* BaSrIn2Sn2H2 [Pc], 2 + 2 superlattice: r²SCAN E_form -0.54 eV atom⁻¹